Formula, Symmetry, Case, Theory, Result
GaAs, "F-43m, No. 216", "S substituting for As at the As core of a 30° Shockley partial, Burgers vector 1/6⟨112⟩, line along ⟨110⟩, glide plane (111), core structure: glide set, with its core atoms paired along the line, one defect per 16.0 Å of line", r2SCAN, "shortest interatomic distance from S in the bulk crystal (charge state +1) 2.49 Å; Löwdin charge of S in the bulk, charge state +1 -0.10 e"
Mo, "Im-3m, No. 229", "substitutional S on the Mo site at the 1/2⟨111⟩ screw dislocation, b = 1/2⟨111⟩, line direction ⟨111⟩, defect spacing of 8.1 Å along the line", PBEsol, d_NN(S) at the dislocation core 2.55 Å; q_Löwdin(S) at the dislocation core -0.08 e; distance from the dislocation core center to the most stable site 1.7 Å; excess Voronoi volume of its most stable site in the clean dislocation core 3.3 %